Calculated properties

formula & symmetry & functional & remark & result \\
\hline
Zr₁₁VO₂₄ & Pmm2 & r2SCAN+U & - & average QTAIM atomic volume of Zr 9.9 Å3; average QTAIM atomic volume of V 7.4 Å3; average QTAIM atomic volume of O 12.0 Å3 \\
Ta₄In & C2/m & r2SCAN meta-GGA & - & real dielectric function ε_1(633 nm) 1.9; dielectric loss factor ε″ at 633 nm wavelength 24 \\
Zr₂TiInC & P4/mmm & r2SCAN meta-GGA & metallic, and in good metals electrons carry most of the heat & B/G 1.73; longitudinal wave velocity 6.11 km s⁻¹; transverse sound velocity 3.49 km s⁻¹; Debye sound velocity v_D 3.88 km s⁻¹; θ_Debye 442 K; minimum lattice contribution to the thermal conductivity 1.1 W/m·K \\
CsTcH₂Br₈ & P-1 & r2SCAN+rVV10 & - & 5p orbital population per Cs atom (occupied states) 6.0; barycentre of the filled part of the Cs 5p band referenced to the valence band edge E_v -6.94 eV; 4d orbital population per Tc atom (occupied states) 5.3; barycentre of the filled part of the Tc 4d band referenced to the valence band edge E_v -2.86 eV; 1s orbital population per H atom (occupied states) 0.6; barycentre of the filled part of the H 1s band referenced to the valence band edge E_v -5.35 eV \\
AlHf₃N₂ & P6₃/mmc & r2SCAN meta-GGA & - & heat of formation -1.4 eV atom⁻¹ \\
orthorhombic NaTaO3 & Pnma & r2SCAN meta-GGA & - & elastic stiffness constant C44 92.4 GPa; elastic stiffness constant C55 128 GPa; elastic stiffness constant C66 93.5 GPa \\
BaIn₄Sn₂ & Cmmm & r2SCAN meta-GGA & - & interband imaginary permittivity ε″ at 3 eV 15; interband imaginary permittivity ε″ at 5 eV 2.6 \\
ScMnIn₅ & P4/mmm & r2SCAN meta-GGA & - & EFG V_zz (Sc) -1.22 ×10²¹ V/m²; electric field gradient asymmetry η at the scandium nucleus 0.00; Sc quadrupolar coupling magnitude 6.47 MHz; highest zero-field quadrupole resonance frequency of the Sc nuclei 1.39 MHz; EFG V_zz (Mn) 0.54 ×10²¹ V/m²; electric field gradient asymmetry η at the manganese nucleus 0.00 \\
BaPd2In3 & Cmcm & r2SCAN meta-GGA & - & heat of formation -0.6 eV atom⁻¹ \\
InSb2Se & Pm & r2SCAN+rVV10 & - & heat of formation -0.2 eV atom⁻¹ \\
BaPtCuIn₅ & Imm2 & r2SCAN meta-GGA & - & Ba 5d PDOS at E_F (states/eV/Ba atom) 0.35; Pt 5d PDOS at E_F (states/eV/Pt atom) 0.23; Cu 3d PDOS at E_F (states/eV/Cu atom) 0.090; In 5s PDOS at E_F (states/eV/In atom) 0.074; In 5p PDOS at E_F (states/eV/In atom) 0.28 \\
ordered Mg₂IrSn₀.₅Si₀.₅ & P-6m2 & r2SCAN meta-GGA & - & interband imaginary permittivity ε″ at 0.5 eV 9.4; interband imaginary permittivity ε″ at 0.75 eV 10; interband imaginary permittivity ε″ at 1 eV 12; interband imaginary permittivity ε″ at 1.25 eV 17; interband imaginary permittivity ε″ at 1.5 eV 12; interband imaginary permittivity ε″ at 2 eV 14 \\
MnCo₃ & I4/mmm & r2SCAN meta-GGA & - & heat of formation 0.0 eV atom⁻¹ \\
rhombohedral cobalt zirconium hexafluoride & - & r2SCAN+U & - & EFG V_zz (Co) 9.21 ×10²¹ V/m²; electric field gradient asymmetry η at the cobalt nucleus 0.00; Co quadrupolar coupling magnitude 93.5 MHz; highest zero-field quadrupole resonance frequency of the Co nuclei 20.0 MHz; EFG V_zz (Zr) -0.26 ×10²¹ V/m²; electric field gradient asymmetry η at the zirconium nucleus 0.03 \\
Mn(SO₄)F & P-1 & r2SCAN+U & - & 2p orbital population per F atom (occupied states) 5.6; barycentre of the filled part of the F 2p band referenced to the valence band edge E_v -3.64 eV \\
Cs5SiP3 & Pnma & r2SCAN+rVV10 & - & elastic stiffness constant C11 39.0 GPa; elastic stiffness constant C12 16.4 GPa; elastic stiffness constant C13 9.2 GPa; elastic stiffness constant C22 33.3 GPa; elastic stiffness constant C23 12.0 GPa; elastic stiffness constant C33 26.7 GPa \\
KCaTiCl₆ & C2/c & r2SCAN+U+rVV10 & - & Curie–Weiss temperature 0.54 K \\
C₁₂H₁₂Cl₂N₂Zn & P2₁/m & r2SCAN+rVV10 & - & mean Bader charge on nitrogen atoms -1.35 e; mean Bader charge on hydrogen atoms 0.08 e; mean Bader charge on zinc atoms 1.18 e; mean Bader charge on carbon atoms 0.16 e; mean Bader charge on chlorine atoms -0.68 e \\
CaMg₂Pt₂ & I4/mmm & r2SCAN meta-GGA & - & minimum Pt–Pt interatomic distance 2.60 Å; minimum Mg–Pt interatomic distance 2.66 Å; minimum Ca–Pt interatomic distance 3.21 Å \\
Li₄P₃ & Pnma & r2SCAN meta-GGA & - & N(E_F) 0.093 per eV per atom \\
Fe₂IrPt₂ & Immm & r2SCAN meta-GGA & - & theoretical E_gap 0.0 eV \\
CrRu3Ga2 & P4/mmm & r2SCAN meta-GGA & - & theoretical E_gap 0.0 eV \\
Sc₆AsP₂Se₃ & C2/m & r2SCAN meta-GGA & - & abs. cross section per particle volume (small sphere in water, 400–700 nm) 12 μm²/μm³; abs. cross section per particle volume (small sphere in water, 700–1350 nm) 15 μm²/μm³ \\
NaMgBeF₅ & C2/c & r2SCAN meta-GGA & - & volume per atom 11 Å3/atom \\